DFT (PBEsol) gives Br substituting for F in a sheet of CuF3 (1 in 24) (remark: doubtful) a valence band maximum below the vacuum level of 9.00 eV. HISS+SOC predicts that Cs2CdGeTe4(100) surface in #121 (18.0 Å thick) has a valence band maximum below the vacuum level of 5.59 eV.